DFT results

At the r2SCAN on r2SCAN+rVV10 geometries level, the reaction Hf-O + HBr → Hf-Br + H-O of one molecule with one Hf-O bond in a-HfSiO4 (mean over 3 typical bonds) (remark: the same calculation in r2SCAN+rVV10 missed its lab check on reaction energies; a learned potential made the glass; the search is unsure in glasses with a metal; many such bonds gave no path; at some sites the attacked bond doesn't fully break) shows a reaction energy (from the free gas and the empty glass, negative if favourable) of 1.26 eV.

At the optB88-vdW//rev-vdW-DF2 level, the reaction CH3N(CH2)CH2* → CH2NCH2* + CH3* on Al/Cu-terminated η2-CuAl(001) (axes b < c < a) (remark: not checked against measurements) shows a reaction energy (each species adsorbed separately) of -0.36 eV.

At the rev-vdW-DF2 level, the reaction Ni(tmeda)Cl* → Ni(tmeda)* + Cl* on Al-terminated Ni2Al3(10-11) (tmeda: tetramethylethylenediamine) (remark: this method puts whole depositions too far uphill) shows a reaction energy (each species adsorbed separately) of 0.13 eV.

According to rev-vdW-DF2//r2SCAN+rVV10, the etch step *HfF4 + *O + HF(g) + HF(g) → *HfF4-F + *O-H + HF(g) (HF splitting its H-F bond over HfF4 and O, with a second HF as the proton's relay) on surface-fluorinated monoclinic HfO2(-111) (F coverage: 18.3 atoms/nm²) (at a site where one Hf atom starts bonded to O at 1.96, O at 1.98, O at 2.22, F at 2.01, F at 2.05, F at 2.14, F at 2.34 Å, 1.31 nm² cell) (remark: not checked against measurements; an adsorbed atom ends beneath the surface; other bonds change too; the surface is metastable, as it has a lower form) has a reaction energy (from the separated reactants to the separated products, at the best site found) of -0.17 eV.

At the rev-vdW-DF2 level, MoN(PF3)3* → Mo(PF3)3* + N* on the Mo/N-terminated β-Mo2N(001) surface (remark: this method puts whole depositions too far uphill; the program warned about an electronic state) shows a reaction energy (each species adsorbed separately) of -0.32 eV.

According to RPBE//rev-vdW-DF2, the surface reaction Rh(cyclo[C(CH2)CHCHCHCH])_ads → Rh_ads + cyclo[C(CH2)CHCHCHCH]_ads on Rh(100) (remark: this method puts whole depositions too far uphill; an adsorbate's ring lies on the surface, and has nearly left its metal) has a reaction energy (each species adsorbed separately) of -0.09 eV.

At the rev-vdW-DF2 on r2SCAN+rVV10 geometries level, the reaction Si-O + H2 → Si-H + H-O of one molecule with one Si-O bond in amorphous SiOₓ with x = 1.5 (modelled as Si44O66) (at one 1.6 Å bond picked as typical, with the attacked Si bonded to 4 O, and the leaving O to 2 Si at an angle of 156° to the bond) (remark: the same calculation in r2SCAN+rVV10 missed its lab check on reaction energies; the glass is a bond-switching model; the attacked bond doesn't fully break) shows a reaction energy (from the free gas and the empty glass, negative if favourable) of 1.55 eV.

According to rev-vdW-DF2, the reaction SiI* → I* + Si* on Si/Ti-terminated C54-TiSi2(131) (axes a < b < c) (remark: not checked against measurements) has a reaction energy (each species adsorbed separately) of -0.51 eV.